{"formula": "loss of one H atom from adsorbed CH3OH to the Ir(211) surface, leaving CH3O* and H*, at a fluorine precoverage of 12.8 atoms per nm²", "case": "A = 1.09 nm²", "xc": "harmonic transition-state theory on RPBE//rev-vdW-DF2", "remark": "the barrier may be far too high, as the path may not begin at the reactant's lowest pose", "log10 of the forward rate constant in s⁻¹ (200 °C)": -9.9, "log10 of the forward rate constant in s⁻¹ (300 °C)": -5.9, "log10 of the forward rate constant in s⁻¹ (400 °C)": -3.1}
{"formula": "reaction Ru(cymene)(tmm)* → Ru(cyclo[C(C(CH3)2)CHCHC(CH3)CHCH])(tmm)* + H* on Ru(0001) precovered with 7.5 CO per nm²", "case": "1.59 nm² cell, cymene: p-cymene, tmm: trimethylenemethane", "xc": "harmonic transition-state theory on optB88-vdW//rev-vdW-DF2", "remark": "the same calculation in rev-vdW-DF2 missed its lab check on clean surfaces' barriers; the barrier may be far too high, as the path may not begin at the reactant's lowest pose; may be too fast, as any rise to the separated fragments isn't counted", "log10 of the forward rate constant in s⁻¹ (200 °C)": 2.1, "log10 of the forward rate constant in s⁻¹ (300 °C)": 3.9, "log10 of the forward rate constant in s⁻¹ (400 °C)": 5.2}